revPBE gives a sheet of NbSn3S8 an electronic DOS in a window of about ±0.2 eV centered on the Fermi energy of 0.364 states/eV per atom. DFT-PBE predicts that SnRuS₄ (No. 65) has an electronic DOS in a window of about ±0.2 eV centered on the Fermi energy of 0.626 states/eV per atom. DFT (r2SCAN) gives NbTi₂N₃ (No. 139) an electronic DOS in a window of about ±0.2 eV centered on the Fermi energy of 0.426 states/eV per atom. DFT (r2SCAN) predicts that SnTi₂BaS₆ (No. 123) (remark: doubtful) has an electronic DOS in a window of about ±0.2 eV centered on the Fermi energy of 0.186 states/eV per atom. DFT-PBE predicts that ZrCr3N4 (Cmmm) (at 3 GPa) has an electronic DOS in a window of about ±0.2 eV centered on the Fermi energy of 0.415 states/eV per atom, a degree of spin polarisation around EF of 33.29 % and a maximum local spin moment of 2.654 μB. DFT (r2SCAN) gives Nb3MoRu4 (Pmmm) (at 5 GPa) an electronic DOS in a window of about ±0.2 eV centered on the Fermi energy of 1.065 states/eV per atom. DFT (LDA) gives W₂TaSi₆ (No. 12) an electronic DOS in a window of about ±0.2 eV centered on the Fermi energy of 0.243 states/eV per atom. SCAN gives AgZr₂ (No. 139) (at 1.5 GPa) an electronic DOS in a window of about ±0.2 eV centered on the Fermi energy of 0.534 states/eV per atom and a ⟨vF⟩ of 4.679 10⁵ m/s. DFT-PBEsol gives ReCaBa₂S₆ (No. 87) (-1% uniaxial strain along [001]) an electronic DOS in a window of about ±0.2 eV centered on the Fermi energy of 0.486 states/eV per atom, an energy difference ΔE with respect to the unstrained lattice of 0.566 meV atom⁻¹ and a uniaxial stress (tension positive) of -0.780 GPa. DFT (LDA) predicts that zinc blende Sn₀.₅Ge₀.₅ (-0.5% biaxial strain in the (110) plane) has an electronic DOS in a window of about ±0.2 eV centered on the Fermi energy of 0.042 states/eV per atom, an energy difference ΔE with respect to the unstrained lattice of 0.474 meV atom⁻¹ and a mean in-plane stress (negative in compression) of -0.547 GPa. DFT-PBE predicts that Zn2InAs (P63/mmc) (at 2 GPa) has an electronic DOS in a window of about ±0.2 eV centered on the Fermi energy of 0.388 states/eV per atom. DFT-PBEsol predicts that ScAgO3 (Pm-3m) (remark: doubtful) has an electronic DOS in a window of about ±0.2 eV centered on the Fermi energy of 0.264 states/eV per atom. revPBE predicts that Ru2Cu (P4/mmm) has an electronic DOS in a window of about ±0.2 eV centered on the Fermi energy of 1.532 states/eV per atom and a ⟨vF⟩ of 3.726 10⁵ m/s. DFT (LDA) predicts that ordered Ta₂.₅Nb₀.₅Sb (No. 115) (+1% biaxial strain in the (001) plane) has an electronic DOS in a window of about ±0.2 eV centered on the Fermi energy of 0.400 states/eV per atom. DFT-PBEsol gives Si₅C₃Ge₂ (No. 160) (+3.38% shear strain between [0001] and [1-100]) an electronic DOS in a window of about ±0.2 eV centered on the Fermi energy of 0.230 states/eV per atom, an energy difference ΔE with respect to the unstrained lattice of 1.035 meV atom⁻¹ and a shear stress of 0.726 GPa. DFT (r2SCAN) gives NbTa (R-3m) (on the lattice of NbMo) an electronic DOS in a window of about ±0.2 eV centered on the Fermi energy of 1.140 states/eV per atom. rev-vdW-DF2 gives WTaTe₄ (No. 187) (+1.5% shear strain between [1-100] and [0001]) an electronic DOS in a window of about ±0.2 eV centered on the Fermi energy of 0.545 states/eV per atom, an energy difference ΔE with respect to the unstrained lattice of 0.342 meV atom⁻¹ and a shear stress of 0.275 GPa. DFT-PBEsol predicts that MnFePtAl (F-43m) has an electronic DOS in a window of about ±0.2 eV centered on the Fermi energy of 0.586 states/eV per atom, a ⟨vF⟩ of 1.519 10⁵ m/s, a degree of spin polarisation around EF of 86.74 %, an arithmetic mean of the Voigt and Reuss shear moduli of 85.32 GPa, an E_VRH of 225.8 GPa and an elastic constant C11 of 271.6 GPa. SCAN predicts that ordered WSi₁.₅Ge₀.₅ (No. 38) (remark: doubtful) has an electronic DOS in a window of about ±0.2 eV centered on the Fermi energy of 0.073 states/eV per atom. DFT-PBE predicts that FeZr₂B₂ (No. 127) (+2.4% shear strain between [001] and [100]) has an electronic DOS in a window of about ±0.2 eV centered on the Fermi energy of 0.363 states/eV per atom, a degree of spin polarisation around EF of 1.45 %, a maximum local spin moment of 0.488 μB, an energy difference ΔE with respect to the unstrained lattice of 3.692 meV atom⁻¹ and a shear stress of 3.883 GPa. DFT (r2SCAN) gives PdCo (No. 221) an electronic DOS in a window of about ±0.2 eV centered on the Fermi energy of 0.746 states/eV per atom, a ⟨vF⟩ of 4.096 10⁵ m/s, a degree of spin polarisation around EF of -77.25 % and a maximum local spin moment of 2.187 μB. In experiments on PdCo (phase not stated), the ordered moment is 1.97 μB (for Co, neutron diffraction). DFT-PBEsol gives MgSi2 (R-3m) (+1.6% uniaxial strain along [0001], other dimensions held) an electronic DOS in a window of about ±0.2 eV centered on the Fermi energy of 0.276 states/eV per atom, a ⟨vF⟩ of 7.874 10⁵ m/s, an energy difference ΔE with respect to the unstrained lattice of 1.631 meV atom⁻¹ and a uniaxial stress (tension positive) of 1.666 GPa. DFT-PBE predicts that TiS (No. 187) (+1% uniaxial strain along [0001]) (remark: doubtful) has an electronic DOS in a window of about ±0.2 eV centered on the Fermi energy of 0.195 states/eV per atom. DFT (r2SCAN) predicts that W₃GeSi₅ (No. 42) (remark: doubtful) has an electronic DOS in a window of about ±0.2 eV centered on the Fermi energy of 0.076 states/eV per atom. DFT-PBE gives Co₃Pd (No. 166) (-2.25% biaxial strain in the (0001) plane, other dimensions held) an electronic DOS in a window of about ±0.2 eV centered on the Fermi energy of 1.108 states/eV per atom, a ⟨vF⟩ of 3.009 10⁵ m/s, a degree of spin polarisation around EF of -70.26 %, a maximum local spin moment of 1.736 μB, an energy difference ΔE with respect to the unstrained lattice of 19.46 meV atom⁻¹ and a mean in-plane stress (negative in compression) of -12.29 GPa. DFT-PBE predicts that NaGaSeTe (P4/mmm) (on the lattice of CuGaSeTe) has an electronic DOS in a window of about ±0.2 eV centered on the Fermi energy of 0.538 states/eV per atom and a ⟨vF⟩ of 3.868 10⁵ m/s. DFT (LDA) predicts that ScAg2 (I4/mmm) has an electronic DOS in a window of about ±0.2 eV centered on the Fermi energy of 0.373 states/eV per atom and a ⟨vF⟩ of 5.328 10⁵ m/s. DFT-PBEsol predicts that AlBNSb (P3m1) has an electronic DOS in a window of about ±0.2 eV centered on the Fermi energy of 0.113 states/eV per atom. SCAN predicts that γ′-Fe₄C (+2.4% uniaxial strain along [110]) has an electronic DOS in a window of about ±0.2 eV centered on the Fermi energy of 0.632 states/eV per atom, a degree of spin polarisation around EF of -59.30 % and a maximum local spin moment of 3.102 μB. vdW-DF-cx gives MoW₂C₂Si (No. 38) (+4.5% shear strain between [001] and [010]) an electronic DOS in a window of about ±0.2 eV centered on the Fermi energy of 0.431 states/eV per atom. DFT (LDA) gives AsSc₃SeTe₅ (No. 8) (remark: doubtful) an electronic DOS in a window of about ±0.2 eV centered on the Fermi energy of 0.248 states/eV per atom. DFT (LDA) gives Ni2OSI2 (Pmm2) an electronic DOS in a window of about ±0.2 eV centered on the Fermi energy of 0.547 states/eV per atom.